Computed values

Q: What does r²SCAN molecular dynamics give for the recoil ejection of F from the surface of F/Al(100) at a coverage of 0.8 atoms/nm² (1.27 nm² slab at 0 K, outermost F with 2 bonds to substrate Al, launched at 5.873 eV along the outward normal, single run) (remark: the fragment may still share charge with the slab where its flight was stopped)?
A: The greatest force pulling the F back is 2.52 eV/Å, the rise of the F at the greatest force is 0.63 Å, the angle of its flight from the normal (as the F comes clear) is 0 degrees, the kinetic energy of its lateral motion (as the F comes clear) is 0.00 eV, the kinetic energy of the slab (as the F comes clear) is 0.15 eV and the largest displacement in the slab (as the F comes clear) is 0.45 Å.